At the rev-vdW-DF2 level, the loss of one H atom from adsorbed CH3CHOH to the Ru(0001) surface, leaving CH2CHOH* and H* shows a breaking C-H bond distance at the TS of 1.46 Å, a TS imaginary mode frequency with a frozen slab (absolute value) of 845 cm⁻¹, a net Bader charge of the adsorbate at the transition state of -0.18 e and a ZPE difference between transition state and initial state of -0.15 eV.